{"compound": "CuGaGeS4", "space_group": "I-4", "method": "r2SCAN+rVV10", "formation energy from the elements [eV/atom]": -0.58}
{"compound": "NaCdVO4", "space_group": "Cmcm", "method": "r2SCAN meta-GGA", "modulus of elasticity in shear [GPa]": 36, "E-modulus [GPa]": 95}
{"compound": "Ca3MgGe2O8", "space_group": "P21/c", "method": "r2SCAN meta-GGA", "formation energy from the elements [eV/atom]": -2.70}
{"compound": "CuGeSiAs3", "space_group": "Cm", "method": "HSE06 hybrid DFT", "magnetization M [μB per atom]": 0.00}
{"compound": "Ag8Cu8Hg8Ge7MoS32", "space_group": "I-4", "method": "r2SCAN meta-GGA", "modulus of elasticity in shear [GPa]": 21, "E-modulus [GPa]": 57}
{"compound": "InMo7(P2O7)8", "space_group": "P-1", "method": "r2SCAN+U", "maximum on-site magnetic moment [μ_B]": 1.15, "saturation magnetisation μ_0M_s [T]": 0.15, "lowest energy among non-FM spin configurations, referenced to FM [meV per magnetic atom]": 1}
{"compound": "ThMn12-type TiBe12", "system": "(1 1 0) slab", "method": "r2SCAN meta-GGA", "vacuum work function [eV]": 4.83}
{"compound": "DyBiSe3", "space_group": "R3m", "system": "(01-18) slab", "method": "r2SCAN+rVV10", "surface energy σ [J/m^2]": 0.56}